Simulation summary

## A15 CoV3, Nb_V defect, 1 in 24
r2SCAN meta-GGA results
a: 4.637 Å
mean distance between the dopant and its 14 nearest neighbours: 2.732 Å
change in average atomic volume: 1.367 %

## Si5CGe4 [P1]
r2SCAN meta-GGA results
a: 3.741 Å
length of lattice vector b: 5.318 Å
c-axis length: 10.01 Å

## Ag2BGaO4 [I-4, tetragonal], Ni_Ag defect (site 2 of 2), 25% Ni
r2SCAN meta-GGA results
a: 4.711 Å
c-axis length: 7.867 Å
mean distance between the dopant and its 4 nearest neighbours: 2.239 Å
change in average atomic volume: -2.912 %

## Ba3LiO9Ta2 [P-3m1, trigonal], Nb_Ta defect, 1 in 6
r2SCAN meta-GGA results
a: 5.809 Å
c-axis length: 7.195 Å
mean distance between the dopant and its 6 nearest neighbours: 2.010 Å
change in average atomic volume: 0.054 %